Crystal & System & Theory & Result \\
\hline
gas-phase formation of Mo(NH$_{2}$)$_{4}$ and HCl from Mo(NH$_{2}$)$_{3}$Cl and NH$_{3}$ by protonolysis & - & ωB97X-D3(BJ) & length of the reacting Mo–Cl bond in the first reactant 2.32 Å; Mayer's bond order for the reacting molybdenum-chlorine bond in the first-listed reactant 0.97; Hirshfeld charge of Mo in the first reactant 0.70 e; internuclear distance of the reacting H–N bond in the second reactant 1.01 Å; MBO(H–N) for the reacting bond in the second reactant 1.00 \\
an intermediate of the gas-phase ligand exchange MoCp2Cl2 + SiH3N(CH3)2 → Mo(N(CH3)2)Cp2Cl + SiH3Cl & singlet, whose only reacting bonds are the old Si-N and the new Mo-N & ωB97X-D3(BJ) & Mo–Cl distance (bond broken in the reaction) 4.01 Å; Mayer bond order for the molybdenum–chlorine bond that undergoes cleavage in the reaction 0.06; Si–N distance (bond broken in the reaction) 1.83 Å; Mayer bond order for the silicon–nitrogen bond that undergoes cleavage in the reaction 0.82; r_Mo–N (bond formed during the reaction) 2.39 Å; Mayer bond index of the Mo-N bond that the reaction creates 0.41 \\